Calculated properties

Calculations on BaSrZr2O6 in P4/mmm with PBEsol yield an electron band mass of 0.49 m_e.

Calculations on Hf3ZrO8 in C2/m (-3% biaxial strain in the (001) plane) with LAK (remark: doubtful) yield an electron band mass of 0.83 m_e.